Simulation summary

half-monolayer (2×1)-O structure on Mo(110), with O in threefold-coordinated hollows, after adsorbing Cl at an areal density of 3.6 × 10¹⁴ cm⁻², reaction HCl(g) → Cl(surface) + 1/2 H2(g), 1.12 nm² cell by rev-vdW-DF2//r2SCAN+rVV10 (remark: r2SCAN+rVV10 missed its lab check; a rebuilt layer, which a real surface needn't reach) => mean reaction energy (from zero up to this coverage) -1.57 eV
InGaZnO₄ quenched into the amorphous state at 270 K ps⁻¹, O atom (bonded to 1 In and 2 Ga; 3.51 Å from the defect) at an O vacancy holding one H (charge -1; as H on metal; the missing O was bonded to 1 In, 1 Ga and 1 Zn; nearest metals Zn at 1.5 Å, Ga at 2.0 Å, In at 2.8 Å, In at 3.2 Å and Ga at 3.3 Å) by DFT (r2SCAN) (remark: not checked against measurements; a learned potential made the glass; it may ionize in a larger cell; metals trap two of the electrons, and in HSE06 such forms are almost never as stable as charge +1; without the cell's charged background, about 0.2 eV higher per unit of positive charge; with the core hole its sign may differ) => initial-state O 1s binding-energy shift (relative to its element's mean in the defect-free film) 0.04 eV, initial-state O 1s binding-energy shift (relative to the same atom without the defect) 0.04 eV
SiBrCl3 adsorbed on Si-terminated C49-TiSi2(021) (axes a < c < b) by rev-vdW-DF2 (remark: this method missed its lab check on binding energies) => harmonic free energy of adsorption at 10 Pa (200 °C) 0.88 eV, harmonic free energy of adsorption at 10 Pa (300 °C) 1.13 eV, harmonic free energy of adsorption at 10 Pa (400 °C) 1.37 eV
otherwise hydrogen-covered silicon (001)-(2×1) surface with SB steps in the rebonded configuration, reaction SiH3CH3(g) → SiH2CH3* + H* (dissociative adsorption; SiH2CH3 goes to the Ge atom and H to the Si atom) at two neighbouring rebonded atoms at a step's foot (bare Si and bare Ge), 4.73 nm² cell by transition-state theory on r2SCAN+rVV10 (remark: this method missed its lab check on barriers) => log10 of the rate of crossing the barrier in s⁻¹ (from the gas at 1 Torr, per free site, 400 °C) 4.1, log10 of the rate of crossing the barrier in s⁻¹ (from the gas at 1 Torr, per free site, 600 °C) 3.7, log10 of the rate of crossing the barrier in s⁻¹ (from the gas at 1 Torr, per free site, 800 °C) 3.4, log10 of the rate of crossing the barrier in s⁻¹ (from the gas at 1 Torr, per free site, 1000 °C) 3.3, log10 of the rate constant of crossing the barrier in s⁻¹ (from the adsorbed state, 400 °C) 10.9, log10 of the rate constant of crossing the barrier in s⁻¹ (from the adsorbed state, 600 °C) 11.2
P21/c ZrO₂ with 9.38% of the cations replaced by Ni, charge-balanced by O vacancies at 4.69% site concentration, stress-free, one quasi-random Zr29Ni3O61 cell by DFT (PBEsol) (remark: the gap is narrow, which makes responses unsure) => mean static permittivity (at fixed strain) 19.6, lowest principal static permittivity (at fixed strain) 17.3, middle principal static permittivity (at fixed strain) 19.9, highest principal static permittivity (at fixed strain) 21.6
first intermediate in the aqueous cleavage of the Si-N bond of SiF3-N(SiH3)2 (a cluster model of silicon nitride) by HF with H3O⁺, 3 further explicit waters, etchant at 1 mol/L, its parts already together, associative path; at this point: adduct by ωB97M-V/SMD//B3LYP-D4 => Si-N Wiberg bond order (bond to the leaving group) 0.77, intrinsic atomic orbital charge on the central Si 1.99 e, intrinsic atomic orbital charge on the leaving N -1.33 e
Mo adatom on Si-terminated tetragonal MoSi₂(112) at an initial F coverage of 12.1 nm⁻², 1.24 nm² cell by r2SCAN+rVV10//rev-vdW-DF2 (remark: the same calculation in rev-vdW-DF2 missed its lab check on clean surfaces; the surface itself rearranges; an adsorbed atom has sunk below the surface; may include a further rebuilding of the surface) => formation energy (against Mo(s)) 0.80 eV, change in adsorption energy from the clean surface (positive if weaker) 0.16 eV
gaseous Fe(CO)3(SMe2)⁺, doublet, cation of: tricarbonyl(dimethyl sulfide)iron by ωB97X-D3(BJ) (remark: a ground state's spin is unsure) => highest Hirshfeld spin population on one carbonyl ligand -0.02, Hirshfeld spin population on the dimethyl sulfide ligand -0.01
the reaction SiCl2N(C(CH3)(NCH(CH3)2))(CH(CH3)2)* → SiClN(C(CH3)(NCH(CH3)2))(CH(CH3)2)* + Cl* on Co/Si-terminated CoSi(100) by harmonic transition-state theory on rev-vdW-DF2 (remark: this method missed its lab check on barriers) => log10 of the forward rate constant in s⁻¹ (200 °C) 7.7, log10 of the forward rate constant in s⁻¹ (300 °C) 8.6, log10 of the forward rate constant in s⁻¹ (400 °C) 9.2, log10 of the backward rate constant in s⁻¹ (300 °C, per site at unit coverages) 8.7
one He atom on free-standing pristine monolayer 1T-PtSe2 by transition-state theory on r2SCAN+rVV10 (remark: not checked against measurements; bonds of the sheet break open; rough, by a factor of ten or more; no tunnelling) => log10 of the rate of crossing the barrier through the sheet in s⁻¹ (per opening, from the gas at 1 bar, 25 °C) -65.2, log10 of the prefactor for crossing the barrier through the sheet in s⁻¹ (per opening, from the gas at 1 bar, 25 °C) 5.8, log10 of the rate of crossing the barrier through the sheet in s⁻¹ (per opening, from the gas at 1 bar, 400 °C) -25.2, log10 of the prefactor for crossing the barrier through the sheet in s⁻¹ (per opening, from the gas at 1 bar, 400 °C) 6.3
In-Ga-O in the amorphous phase (In:Ga at. ratio 1:5), O atom (bonded to 3 Ga at 1.85 to 2.03 Å), defect-free, quenched sample 1 by DFT (r2SCAN) (remark: such values missed their lab check; a learned potential made the glass) => quadrupole coupling C_Q of ¹⁷O 3.32 MHz, field-gradient asymmetry η 0.42
the gas-phase dissociation BMe2(OH2) → BMe(OH2) + CH3 by r2SCAN-D4//ωB97X-D3(BJ) (remark: not checked against measurements; a ligand is only loosely held, with no true bond) => bond dissociation energy at 0 K 3.46 eV
gaseous Ru(acac)(cod)⁺, triplet, cation of: (acetylacetonato)(1,5-cyclooctadiene)ruthenium by ωB97X-D3(BJ) => Ru-O distance (center to ligand) 1.985 Å, shortest Ru-C distance (center to ligand) 2.185 Å, longest Ru-C distance (center to ligand) 2.200 Å, O-Ru-O angle 89 degrees, smallest O-Ru-cod angle 135 degrees, largest O-Ru-cod angle 136 degrees
an isolated pair of neutral S and Rh atoms, lowest electronic state found by scalar-relativistic r2SCAN => energy of the next electron configuration found above the lowest (2 Å apart) 0.21 eV
gas-phase DI channel e⁻ + LaHCl₂ → 2e⁻ + LaCl₂⁺ + H by PBE0-D3(BJ)//ωB97X-D3(BJ) (remark: not checked against measurements) => thermochemical threshold energy at 0 K 8.71 eV
O at an interstitial site in amorphous In-Ga oxide (In:Ga = 1:2 at. ratio), at a site where it rests at charge 0 as a peroxide ion, with O bonded to Ga at 1.95 Å, In at 2.36 Å, and O bonded to Ga at 1.91 Å, In at 2.17 Å, Fermi level at the conduction band minimum, against ½O2 by DFT (r2SCAN) (remark: a learned potential made the glass; not checked against measurements, and a related check on crystals missed; one site in one model) => formation energy (charge 0) 1.11 eV
porous carbon-doped oxide (SiCOH) with a methyl-to-silicon ratio of 2:3 (Si₂₇C₁₈O₄₅H₅₄ supercell), reaction Si-CH3 + H2O → Si-OH + CH4 of one molecule with one Si-CH3 bond, at one 1.84 Å bond picked as typical, with the attacked Si bonded to 3 O and 1 C, and the leaving C to 3 H and 1 Si at angles of 111°, 111° and 111° to the bond by rev-vdW-DF2 on r2SCAN+rVV10 geometries (remark: the same calculation in r2SCAN+rVV10 missed its lab check on reaction energies; the glass is a bond-switching model) => reaction energy (from the free gas and the empty glass, with the by-product removed to the gas, negative if favourable) -1.03 eV
gaseous BH2(CF3), name: (trifluoromethyl)borane by ωB97M-V//ωB97X-D3(BJ) => vertical ionization energy 12.90 eV, adiabatic ionization energy 11.56 eV
monoclinic ZrO₂ (No. 14), point defect Ti_{Zr}, charge -2, spin 1, about C1 symmetry by PBEsol on HSE06 geometries => net spin on all the O atoms 0.33 electrons, net spin on all the Ti atoms 1.30 electrons, net spin on all the Zr atoms 0.37 electrons
gas-phase reaction [Sc(NH2)3]2 → 2 Sc(NH2)3 by r2SCAN-D4//PBE0-D3(BJ) (remark: not checked against measurements) => dissociation enthalpy at 298 K 245.1 kJ/mol
O(2×2)/Ru(0001) surface with hcp-site O at 1/4 ML coverage, N atom (in C6H18N3Sn; bonded to 2 C and Sn, and to Ru of the surface) of reacted Sn(NMe2)4 (split into C6H18N3Sn (on Ru) and C2H6N (on Ru)), coverage 0.99 per nm² by r2SCAN+rVV10 (remark: other products may be lower) => bond length N-C 1.47 Å, bond length N-Sn 2.24 Å, bond length N-Ru (to the surface) 2.26 Å, height above the adsorbate-free surface's top heavy atom 1.1 Å
CoSi₂(111) (bare, Si-Co-Si termination), Cl atom (in CH3Cl2Si; bonded to Si) of reacted SiMeCl3 (split into CH3Cl2Si (on Co and Si) and Cl (on Co and Si)), coverage 0.91 per nm² by r2SCAN ΔSCF on r2SCAN+rVV10 geometries (remark: not checked against measurements; other products may be lower) => core-level Cl 2p3/2 binding-energy shift (relative to Cl bonded to Si in gaseous SiMeCl3, after adding the adsorbate-free surface's work function) -2.21 eV, initial-state part of the Cl 2p3/2 shift (relative to Cl bonded to Si in gaseous SiMeCl3, after adding the adsorbate-free surface's work function) 0.14 eV, final-state (screening) part of the Cl 2p3/2 shift (relative to Cl bonded to Si in gaseous SiMeCl3, after adding the adsorbate-free surface's work function) -2.35 eV
elementary step cyclo[CH₂CH₂CH₂CHCH]* → cyclo[CH₂CH₂CHCHCH]* + H* on the Al/Ni-terminated NiAl(110) surface by RPBE//rev-vdW-DF2 (remark: the reactant is unbound in this method, so this means little) => activation barrier from the adsorbed reactant 1.50 eV
MoAl12 (Im-3), r2SCAN structure by r2SCAN+SOC => product ρλ of resistivity and mean free path (constant mean free path) 21.9 ×10⁻¹⁶ Ω m²
wurtzite GaN with Mg on 16.7% of the cation sites and Ti on 16.7% of the cation sites, stress-free, one quasi-random Ga32Mg8Ti8N48 cell, uniform polarization reversal through the layered hexagonal structure by DFT (PBEsol) (remark: the same calculation in r2SCAN+rVV10 missed its lab check; real films switch at far lower fields) => intrinsic coercive field from the path's steepest slope (forward) 23.3 MV/cm, intrinsic coercive field from the path's steepest slope (backward) 24.1 MV/cm
gaseous Mg(allyl)2, name: bis(allyl)magnesium by ωB97M-V//ωB97X-D3(BJ) => Mg 3s share of the extra electron's orbital in the rearranged anion 49 %, C 2p share of the extra electron's orbital in the rearranged anion 18 %, C 2s share of the extra electron's orbital in the rearranged anion 4 %, share of the extra electron's orbital in the rearranged anion that lies outside the free atoms' occupied shells 29 %, root-mean-square radius of the extra electron's orbital in the rearranged anion 2.7 Å
α-cristobalite SiO₂(101) at a surface fluorine density of 4.9 nm⁻², ligand transfer F* + AlCl(CH3)2 → CH3* + AlFCl(CH3), which hands CH3 to a top Si atom (originally bonded to 3 O and 1 F), 1.63 nm² cell by ωB97M-V//r2SCAN+rVV10 (remark: r2SCAN+rVV10 missed its lab check on barriers; a higher saddle may lie on the way) => activation barrier (from the adsorbed state) 0.90 eV, transition-state energy (relative to the separated reactants) 0.30 eV, reverse barrier (from an intermediate) 1.61 eV, overall barrier (largest rise from any state to a later one, desorption included) 0.90 eV
4H-SiC, O_{C}–O_{C} center, 4H polytype, charge +1, spin 1/2, on the hexagonal site of C and the hexagonal site of C, about C1 symmetry, nucleus: C with 4 Si at 1.87 to 1.89 Å, 1.87 Å from the atom with the most spin by r2SCAN on HSE06 geometries (remark: this charge is never the stable one) => net spin on the atom (in its Voronoi cell) 0.064 electrons
amorphous In-Ga oxide (In:Ga = 2:1), O atom (bonded to 3 In and 1 Ga; 2.59 Å from the defect) at interstitial H (charge -1; as a hydroxyl; nearest metals Ga at 2.4 Å, In at 2.4 Å, Ga at 2.4 Å, In at 2.7 Å and Ga at 2.7 Å) by DFT (r2SCAN) (remark: not checked against measurements; a learned potential made the glass; the structure isn't a minimum in HSE06; metals trap two of the electrons, and in HSE06 such forms are almost never as stable as charge +1; without the cell's charged background, about 0.2 eV higher per unit of positive charge; with the core hole its sign may differ) => initial-state O 1s binding-energy shift (relative to its element's mean in the defect-free film) -0.22 eV, initial-state O 1s binding-energy shift (relative to the same atom without the defect) -0.09 eV
the reaction C2H6* → C2H5* + H* on Ni-terminated δ-Ni2Si(100) (axes b < a < c) by harmonic transition-state theory on rev-vdW-DF2 (remark: this method missed its lab check on barriers) => log10 of the forward rate constant in s⁻¹ (200 °C) 5.4, log10 of the forward rate constant in s⁻¹ (300 °C) 6.7, log10 of the forward rate constant in s⁻¹ (400 °C) 7.5, log10 of the backward rate constant in s⁻¹ (300 °C, per site at unit coverages) 9.2, log10 of the reaction probability per collision from the gas (300 °C) -5.0
near-interface O vacancy with 2 N substituting for 2 adjacent O in model 2 of a-SiO₂ on a-InGaZnO₄, 1.3 Å into the amorphous InGaZnO4 from interface 2 by hybrid DFT (HSE06) (remark: one site in one model; the glass itself may hold the carrier; a nearby site is lower; a lower state of another sort isn't counted; the defect moves or rebonds away from this site; includes a wider rearrangement of the stack; an unsure charge correction; this method missed its lab check) => transition level above valence band of amorphous InGaZnO4 (+4/+3) 0.84 eV
amorphous In-Ga-Zn oxide (In:Ga:Zn = 1:3:2), O atom (bonded to 1 In and 2 Ga; 3.33 Å from the defect) at interstitial H (charge -1; as H on metal; nearest metals In at 1.8 Å, Ga at 2.7 Å, Ga at 2.7 Å, Zn at 2.8 Å and Zn at 2.9 Å) by LAK on r2SCAN geometries (remark: such values missed their lab check; a learned potential made the glass; usually not the lowest form at this charge) => quadrupole coupling C_Q of ¹⁷O 4.45 MHz